First-principles data

Formula, Symmetry, Case, Method, Result
Cu, "Fm-3m, #225", "adsorbed H* on the (100) facet, stepped (9 -1 1) surface without reconstruction, 11.4 Å terraces, step edges parallel to [011], one H for every 7.6 Å of step, at the terrace center and 2-fold coordinated by terrace Cu", GGA-PBEsol, height h above the ideal (unrelaxed) terrace 1.08 Å; nearest H–Cu separation 1.63 Å
W, "Im-3m, #229", "copper as a solute on the (110) face, surface: vicinal (5 4 -1) (no reconstruction), step-edge direction: [1-11], terrace width: 11.6 Å, coverage: 1 Cu per 8.2 Å of step, Cu site: terrace adatom", GGA-PBEsol, height h above the ideal (unrelaxed) terrace 1.81 Å; nearest Cu–W separation 2.50 Å
Mo, "Im-3m, #229", "adsorbed F* on the (110) facet, stepped (5 4 -1) surface without reconstruction, 11.5 Å terraces, step edges parallel to [1-11], one F for every 8.1 Å of step, at the terrace center and 3-fold coordinated by terrace Mo", GGA-PBEsol, height h above the ideal (unrelaxed) terrace 1.41 Å; nearest F–Mo separation 2.12 Å
Pt, "Fm-3m, #225", "adsorbed S* on the (111) facet, unreconstructed (557) vicinal, 13.6 Å wide terraces separated by A steps (close-packed, square microfacets), S in mid-terrace fcc hollows with 3 bonds to terrace Pt, S–S spacing 8.3 Å parallel to the steps", GGA-PBEsol, height h above the ideal (unrelaxed) terrace 1.57 Å; nearest S–Pt separation 2.25 Å
Pd, Fm-3m, "solute In on the (111) surface, unreconstructed, with the A step (close-packed, with a square microfacet), on the vicinal (557) surface with terraces 13.4 Å wide, one In per 8.2 Å of step, with In as an adatom on the terrace, in an hcp hollow", GGA-PBEsol, height h above the ideal (unrelaxed) terrace 2.14 Å; nearest In–Pd separation 2.65 Å